First-principles data

Task: estimate the MACE-MPA-0 (machine-learned potential) result for Ca2La4In2SO in I4/mmm (remark: doubtful: the cell and its end members may not have kept one structure).
Answer: enthalpy of mixing ΔH_mix from the P4/mmm end members CaLa2InO and CaLa2InS 3.001 meV/atom